DFT results

## aqueous oxidation of the Si-Si bond of SiH-Si at a corner of a ten-atom cage cut from silicon and capped with H, as on a (111) face (a cluster model of silicon) by H2O2, oxidation in a single elementary step, 1 molar etchant, 3 more waters included explicitly
r²SCAN-D4/SMD//B3LYP-D4 results
remark: this method missed its lab check; the change with temperature is unreliable
decadic logarithm of the Eyring–Polanyi rate per bond in s⁻¹ at 80 °C with etchant at 1 mol dm⁻³: -2.8

## Ga–O bond cleavage in the gallium silicate cluster model Ga(OH)2(H2O)–OSi(OH)3 by HF with H3O⁺ in aqueous solution, 3 extra explicit H2O, [preassociated etchant] = 1 M, via initial coordination of the entering group to the metal
r²SCAN-D4/SMD//B3LYP-D4 results
remark: this method missed its lab check; the change with temperature is unreliable; the metal has fewer neighbors than in many solids, so may react far more easily than its film; the metal may hold too few waters; ωB97M-V's barriers on metals are below measured ones; forms with a further bridge, which can be much lower, were left out
log10 of the Eyring rate constant per bond (s⁻¹) at 80 °C and 1 M preassociated etchant: 7.4

## reaction of the silicon oxynitride model cluster Si(OSiH3)(NH2)2-NHSiH3 with aqueous F⁻ to break the Si–N bond, 3 additional explicit water molecules, 1 M etchant, associative mechanism
PBE0-D3(BJ)/SMD//B3LYP-D4 results
remark: this method missed its lab check; the change with temperature is unreliable; ωB97M-V's Si-N barriers are far below those from measured etch rates
decadic logarithm of the Eyring–Polanyi rate per bond in s⁻¹ at 80 °C with etchant at 1 mol dm⁻³: -0.4

## aqueous cleavage of the Si-O bond of Si(OH)3-OB(OH)3⁻ (a cluster model of borosilicate glass) by acid hydrolysis with H3O⁺, 3 additional explicit water molecules, 1 M etchant, associative mechanism
r²SCAN-D4/SMD//B3LYP-D4 results
remark: this method missed its lab check; the change with temperature is unreliable
decadic logarithm of the Eyring–Polanyi rate per bond in s⁻¹ at 80 °C with etchant at 1 mol dm⁻³: 3.7
decadic logarithm of the Eyring–Polanyi rate per bond in s⁻¹ at 160 °C with etchant at 1 mol dm⁻³: 5.1

## the aqueous oxidation of the Si-C bond of Si(OH)3-CH2SiH3 (a cluster model of SiC or SiCO) by peracetic acid, 3 further explicit waters, etchant at 1 mol/L, multistep oxidation
LC-ωPBE-D3(BJ)/SMD//B3LYP-D4 results
remark: this method missed its lab check; the change with temperature is unreliable
decadic logarithm of the Eyring–Polanyi rate per bond in s⁻¹ at 80 °C with etchant at 1 mol dm⁻³: -15.6

## OH⁻ attack on an InCl2(H2O)-PH2 cluster representing InP with In–P bond rupture in aqueous medium, extra explicit H2O: 3, etchant: 1 mol/L, reaction type: hydrolysis
PBE0-D3(BJ)/SMD//B3LYP-D4 results
remark: this method missed its lab check; the change with temperature is unreliable; the metal has fewer neighbors than in many solids, so may react far more easily than its film; the metal may hold too few waters; ωB97M-V's barriers on metals are below measured ones
decadic logarithm of the Eyring–Polanyi rate per bond in s⁻¹ at 80 °C with etchant at 1 mol dm⁻³: -1.4

## aqueous oxidation of the Si-Si bond of Si(AsH2)(SiH3)(OH)-SiH3 (a cluster model of silicon with arsenic) by peracetic acid, explicit solvation by 3 extra waters, 1 molar etchant, oxidation in more than one elementary step
PBE0-D3(BJ)/SMD//B3LYP-D4 results
remark: this method missed its lab check; the change with temperature is unreliable
decadic logarithm of the Eyring–Polanyi rate per bond in s⁻¹ at 80 °C with etchant at 1 mol dm⁻³: -0.1

## the aqueous cleavage of the Si-N bond of SiF3-NHSiH3 (a cluster model of silicon nitride) by water (helped by H3PO4), 3 further explicit waters, etchant at 1 mol/L, associative path
ωB97M-V/C-PCM//B3LYP-D4 results
remark: this method missed its lab check; the change with temperature is unreliable; ωB97M-V's Si-N barriers are far below those from measured etch rates
decadic logarithm of the Eyring–Polanyi rate per bond in s⁻¹ at 80 °C with etchant at 1 mol dm⁻³: 3.1
decadic logarithm of the Eyring–Polanyi rate per bond in s⁻¹ at 160 °C with etchant at 1 mol dm⁻³: 2.8

## the aqueous cleavage of the Si-N bond of Si(OH)3-N(CH3)2 (a cluster model of SiCN) by H3PO4, 3 further explicit waters, etchant at 1 mol/L, associative path
LC-ωPBE-D3(BJ)/SMD//B3LYP-D4 results
remark: this method missed its lab check; the change with temperature is unreliable; ωB97M-V's Si-N barriers are far below those from measured etch rates
decadic logarithm of the Eyring–Polanyi rate per bond in s⁻¹ at 80 °C with etchant at 1 mol dm⁻³: 8.0
decadic logarithm of the Eyring–Polanyi rate per bond in s⁻¹ at 160 °C with etchant at 1 mol dm⁻³: 9.0

## aqueous cleavage of the Hf-N bond of Hf(NH2)3-NHHf(NH2)3 (a cluster model of a nitrogen-rich nitride of Hf) by H3PO4, 3 additional explicit waters, etchant concentration 1 mol/L, via initial coordination of the entering group to the metal
LC-ωPBE-D3(BJ)/SMD//B3LYP-D4 results
remark: this method missed its lab check; the change with temperature is unreliable; another path, with a much lower barrier, may be taken instead; the metal has fewer neighbors than in many solids, so may react far more easily than its film; the metal may hold too few waters; ωB97M-V's barriers on metals are below measured ones; forms with a further bridge, which can be much lower, were left out
decadic logarithm of the Eyring–Polanyi rate per bond in s⁻¹ at 80 °C with etchant at 1 mol dm⁻³: 0.7
decadic logarithm of the Eyring–Polanyi rate per bond in s⁻¹ at 160 °C with etchant at 1 mol dm⁻³: 3.0

## the aqueous cleavage of the Si-N bond of SiF-NH at a corner of the cage Si4(NH)6, whose other corners bear H (a cluster model of silicon nitride) by HF with H3O⁺, 3 further explicit waters, etchant at 1 mol/L, its parts already together, associative path
PBE0-D3(BJ)/SMD//B3LYP-D4 results
remark: this method missed its lab check; the change with temperature is unreliable; ωB97M-V's Si-N barriers are far below those from measured etch rates
log10 of the Eyring rate constant per bond (s⁻¹) at 80 °C and 1 M preassociated etchant: 10.4

## aqueous cleavage of the Sn-O bond of Sn(CH3)(OH)2-OSn(OH)2CH3 (a cluster model of a tin-oxo resist) by OH⁻, extra explicit H2O: 3, etchant: 1 mol/L, reaction type: hydrolysis
ωB97M-V/C-PCM//B3LYP-D4 results
remark: this method missed its lab check; the change with temperature is unreliable; rough, as its top isn't a saddle; the metal has fewer neighbors than in many solids, so may react far more easily than its film; the metal may hold too few waters; ωB97M-V's barriers on metals are below measured ones; forms with a further bridge, which can be much lower, were left out
decadic logarithm of the Eyring–Polanyi rate per bond in s⁻¹ at 80 °C with etchant at 1 mol dm⁻³: 7.1

## aqueous reaction of OH⁻ and N(CH3)4⁺ with Si(OH)3-NH2 (a model cluster for Si3N4) that breaks the Si–N bond, with 3 extra water molecules treated explicitly, 1 mol L⁻¹ preassembled etchant, via an associative pathway
ωB97M-V/C-PCM//B3LYP-D4 results
remark: this method missed its lab check; the change with temperature is unreliable; ωB97M-V's Si-N barriers are far below those from measured etch rates
log10 of the Eyring rate constant per bond (s⁻¹) at 80 °C and 1 M preassociated etchant: 3.6

## OH⁻-mediated Si–N bond breaking in the Si(OH)2F-NHSiH3 cluster model of silicon nitride in water, 3 additional explicit water molecules, 1 M etchant, associative mechanism
ωB97M-V/C-PCM//B3LYP-D4 results
remark: this method missed its lab check; the change with temperature is unreliable; ωB97M-V's Si-N barriers are far below those from measured etch rates
decadic logarithm of the Eyring–Polanyi rate per bond in s⁻¹ at 80 °C with etchant at 1 mol dm⁻³: 6.4

## HF/AcOH-induced Si–O scission in Si(OSiH3)3-OH (a cluster mimicking SiO2) in aqueous medium, with 3 extra water molecules treated explicitly, 1 mol L⁻¹ preassembled etchant, via an associative pathway
LC-ωPBE-D3(BJ)/SMD//B3LYP-D4 results
remark: this method missed its lab check; the change with temperature is unreliable
log10 of the Eyring rate constant per bond (s⁻¹) at 80 °C and 1 M preassociated etchant: 2.4

## the aqueous cleavage of the Si-O bond of Si(CH3)(OH)2-OSiH3 (a cluster model of a low-k organosilicate) by HF, 3 further explicit waters, etchant at 1 mol/L, associative path
r²SCAN-D4/SMD//B3LYP-D4 results
remark: this method missed its lab check; the change with temperature is unreliable
decadic logarithm of the Eyring–Polanyi rate per bond in s⁻¹ at 80 °C with etchant at 1 mol dm⁻³: 1.8

## Ge-H bond oxidation by aqueous HO2⁻ (SiGe cluster model Ge(SiH3)F2-H), explicit solvation by 3 extra waters, 1 molar etchant, oxidation in more than one elementary step
ωB97M-V/C-PCM//B3LYP-D4 results
remark: this method missed its lab check; the change with temperature is unreliable; probably too high, as this functional overestimates saddles with a long O-O bond; ωB97M-V's barriers for Ge and SiGe are far above those from measured etch rates
decadic logarithm of the Eyring–Polanyi rate per bond in s⁻¹ at 80 °C with etchant at 1 mol dm⁻³: -5.8

## aqueous-phase In–O bond scission by HF2⁻ in the indium silicate model cluster [In(OH)3-OSi(OH)3]⁻, 3 additional explicit waters, etchant concentration 1 mol/L, via initial coordination of the entering group to the metal
PBE0-D3(BJ)/SMD//B3LYP-D4 results
remark: this method missed its lab check; the change with temperature is unreliable; continuum solvation is poor at so high a charge; the metal has fewer neighbors than in many solids, so may react far more easily than its film; the metal may hold too few waters; ωB97M-V's barriers on metals are below measured ones; forms with a further bridge, which can be much lower, were left out
decadic logarithm of the Eyring–Polanyi rate per bond in s⁻¹ at 80 °C with etchant at 1 mol dm⁻³: 9.6

## Si–Ge hydrolysis (cluster: Si(GeH3)(OH)2-GeH3, model for: SiGe, reagent and solvent: water), neat H₂O, associative path, 3 added explicit H₂O
PBE0-D3(BJ)/SMD//B3LYP-D4 results
remark: this method missed its lab check; the change with temperature is unreliable; ωB97M-V's barriers for Ge and SiGe are far above those from measured etch rates
log10 of the reaction rate per bond in 1/s from the Eyring equation for pure water at 80 °C: 0.5
log10 of the reaction rate per bond in 1/s from the Eyring equation for pure water at 160 °C: 1.0

## aqueous cleavage of the Si-O bond of Si(CH2CH2CF3)(OH)2-OSiH3 (a cluster model of a low-k film or a silane's monolayer) by F⁻, 3 additional explicit water molecules, 1 M etchant, associative mechanism
PBE0-D3(BJ)/SMD//B3LYP-D4 results
remark: this method missed its lab check; the change with temperature is unreliable
decadic logarithm of the Eyring–Polanyi rate per bond in s⁻¹ at 80 °C with etchant at 1 mol dm⁻³: 0.8

## Ge–Te bond cleavage in GeH2(OH)-TeGeH3 (a cluster model of GeTe) by HCl in aqueous solution, extra explicit H2O: 3, etchant: 1 mol/L, preassociated, pathway: direct, no adduct
ωB97M-V/C-PCM//B3LYP-D4 results
remark: this method missed its lab check; the change with temperature is unreliable
log10 of the Eyring rate constant per bond (s⁻¹) at 80 °C and 1 M preassociated etchant: 1.9

## F⁻-induced Ge–Si bond scission in the SiGe model cluster Ge(SiH3)F2-SiH3 in water, 3 additional explicit water molecules, 1 M etchant, associative mechanism
PBE0-D3(BJ)/SMD//B3LYP-D4 results
remark: this method missed its lab check; the change with temperature is unreliable; B3LYP-D4 and ωB97M-V disagree, so the saddle may be misplaced; ωB97M-V's barriers for Ge and SiGe are far above those from measured etch rates
decadic logarithm of the Eyring–Polanyi rate per bond in s⁻¹ at 80 °C with etchant at 1 mol dm⁻³: -8.9

## F⁻-induced Si–O bond scission in the SiO2 model cluster Si(OSiH3)2Cl-OSiH3 in water, 3 additional explicit water molecules, 1 M etchant, associative mechanism
ωB97M-V/C-PCM//B3LYP-D4 results
remark: this method missed its lab check; the change with temperature is unreliable; a lower path may exist
decadic logarithm of the Eyring–Polanyi rate per bond in s⁻¹ at 80 °C with etchant at 1 mol dm⁻³: -2.1

## Si–Si bond scission by OH⁻ in water for the silicon model cluster Si(SiH3)F2–SiH3, 3 additional explicit water molecules, 1 M etchant, associative mechanism
ωB97M-V/C-PCM//B3LYP-D4 results
remark: this method missed its lab check; the change with temperature is unreliable
decadic logarithm of the Eyring–Polanyi rate per bond in s⁻¹ at 80 °C with etchant at 1 mol dm⁻³: 6.6

## GaCl2(H2O)–AsH2 + H3O⁺(aq) (Ga–As acid hydrolysis, GaAs cluster model), extra explicit H2O: 3, etchant: 1 mol/L, reaction type: hydrolysis
r²SCAN-D4/SMD//B3LYP-D4 results
remark: this method missed its lab check; the change with temperature is unreliable; the metal has fewer neighbors than in many solids, so may react far more easily than its film; the metal may hold too few waters; ωB97M-V's barriers on metals are below measured ones
decadic logarithm of the Eyring–Polanyi rate per bond in s⁻¹ at 80 °C with etchant at 1 mol dm⁻³: 3.8
decadic logarithm of the Eyring–Polanyi rate per bond in s⁻¹ at 160 °C with etchant at 1 mol dm⁻³: 3.5

## aqueous oxidation of the Si-Si bond of SiH2(OH)-SiH2CH3 (a cluster model of carbon-doped silicon) by HO2⁻, explicit solvation by 3 extra waters, 1 molar etchant, oxidation in more than one elementary step
PBE0-D3(BJ)/SMD//B3LYP-D4 results
remark: this method missed its lab check; the change with temperature is unreliable
decadic logarithm of the Eyring–Polanyi rate per bond in s⁻¹ at 80 °C with etchant at 1 mol dm⁻³: 7.1

## oxidation of the Si–H bond in the silicon cluster model Si(SiH3)F2–H by HO2⁻ in aqueous solution, explicit solvation by 3 extra waters, 1 molar etchant, oxidation in more than one elementary step
LC-ωPBE-D3(BJ)/SMD//B3LYP-D4 results
remark: this method missed its lab check; the change with temperature is unreliable
decadic logarithm of the Eyring–Polanyi rate per bond in s⁻¹ at 80 °C with etchant at 1 mol dm⁻³: -0.3

## rupture of the silicon–silicon bond in a Si(OH)3-SiH3 cluster representing silicon by HO2⁻ in aqueous medium without loss of the oxygen–oxygen bond, 3 additional explicit water molecules, 1 M etchant, associative mechanism
LC-ωPBE-D3(BJ)/SMD//B3LYP-D4 results
remark: this method missed its lab check; the change with temperature is unreliable
decadic logarithm of the Eyring–Polanyi rate per bond in s⁻¹ at 80 °C with etchant at 1 mol dm⁻³: 3.6

## the aqueous cleavage of the Si-O bond of Si(OH)F2-OSiH3 (a cluster model of SiO2) by HF with H3O⁺, 3 further explicit waters, etchant at 1 mol/L, its parts already together, associative path
r²SCAN-D4/SMD//B3LYP-D4 results
remark: this method missed its lab check; the change with temperature is unreliable
log10 of the Eyring rate constant per bond (s⁻¹) at 80 °C and 1 M preassociated etchant: 4.8

## Ga(OH)2(H2O)-OSn(OH)3 + HCl reaction in water (Ga-O cleavage, cluster model of In, Ga, Zn or Sn oxide, e.g. IGZO, ITO), 3 extra explicit H2O, [preassociated etchant] = 1 M, via initial coordination of the entering group to the metal
ωB97M-V/C-PCM//B3LYP-D4 results
remark: this method missed its lab check; the change with temperature is unreliable; the vibrations don't confirm a saddle; the metal has fewer neighbors than in many solids, so may react far more easily than its film; the metal may hold too few waters; ωB97M-V's barriers on metals are below measured ones; forms with a further bridge, which can be much lower, were left out
log10 of the Eyring rate constant per bond (s⁻¹) at 80 °C and 1 M preassociated etchant: 9.9

## aqueous-phase In–O bond scission by HF + H3O⁺ in the In2O3 model cluster InF2(H2O)-OIn(OH)2(H2O), 3 extra explicit H2O, [preassociated etchant] = 1 M, via initial coordination of the entering group to the metal
ωB97M-V/C-PCM//B3LYP-D4 results
remark: this method missed its lab check; the change with temperature is unreliable; rough, as its top isn't a saddle; the metal has fewer neighbors than in many solids, so may react far more easily than its film; the metal may hold too few waters; ωB97M-V's barriers on metals are below measured ones; forms with a further bridge, which can be much lower, were left out
log10 of the Eyring rate constant per bond (s⁻¹) at 80 °C and 1 M preassociated etchant: -2.0

## F⁻-induced Ge–O bond scission in the GeO2 model cluster Ge(OH)3-OGe(OH)3 in water, 3 additional explicit water molecules, 1 M etchant, associative mechanism
ωB97M-V/C-PCM//B3LYP-D4 results
remark: this method missed its lab check; the change with temperature is unreliable
decadic logarithm of the Eyring–Polanyi rate per bond in s⁻¹ at 80 °C with etchant at 1 mol dm⁻³: 3.4